Calculated properties

formula, space group, system, method, remark, result
TaWSSe3, P3m1, "neutral tantalum monovacancy (V_Ta) (next to 6 Se), 36 atoms/cell", rVV10, -, density of electronic states g(E) within roughly 0.4 eV on either side of the Fermi level 0.351 states/eV per atom
SrCaAg2As2, P-3m1, "(11-20) face, 8.9 Å thick", HSE06, doubtful: it includes the strain energy of another functional's geometry, E_surf 0.74 J m⁻²
D019 MoCo3, P63/mmc, "antimony substituting for molybdenum (Sb_Mo), on 1 of 6 sublattice sites", PBEsol, -, density of electronic states g(E) within roughly 0.4 eV on either side of the Fermi level 0.969 states/eV per atom; spin polarization ratio near the Fermi energy -2.08 %; total spin moment per cell 3.784 μ_B; highest spin magnetic moment among all atomic sites 0.301 μ_B
Ca2Ir2Ni, Immm, "(100) surface, 6.5 Å film", PBEsol, doubtful, density of electronic states g(E) within roughly 0.2 eV on either side of the Fermi level 1.039 states/eV per atom
BaCaSr2Cd4, Pm, -, r2SCAN+SOC, -, calculated Eg 0.00 eV
Ba4La3YTe8, R-3m, "neutral Te vacancy (next to 3 Ba and 3 La), 32-atom cell", PBEsol, -, density of electronic states g(E) within roughly 0.4 eV on either side of the Fermi level 0.597 states/eV per atom
Al5P4As, Cm, "neutral aluminum monovacancy (V_Al) (site 1 of 5), 50 atoms/cell", HSE06, "doubtful: the run may have ended in a false, metastable or unconverged electronic or spin state", calculated width of the largest electronic gap close to EF 0.985 eV; calculated E_gap (HOMO-LUMO) 0.385 eV; total spin moment per cell 1 μ_B; highest spin magnetic moment among all atomic sites 0.319 μ_B
Cu6Zn5Ge, P2/m, -, PBEsol, -, V/N 12.5 Å^3/atom
Y2ZrRh3, P-3m1, "(10-10) face, 4.1 Å thick", r2SCAN, -, average nearest-neighbor distance 2.700 Å; distance between the top and bottom atomic planes of the slab 2.989 Å; shortest interatomic distance 2.633 Å
VRh2Ga, I4/mmm, "(100) face, 5.9 Å thick", PBEsol, -, E_surf 2.54 J m⁻²
Y2Fe3Al, P63/mmc, "(10-10) face, 4.5 Å thick", vdW-DF2, -, density of electronic states g(E) within roughly 0.2 eV on either side of the Fermi level 1.019 states/eV per atom; spin polarization ratio near the Fermi energy -46.65 %; highest spin magnetic moment among all atomic sites 2.281 μ_B
Ca2Bi2O7, Imma, -, PBEsol, -, formation enthalpy -1.79 eV per atom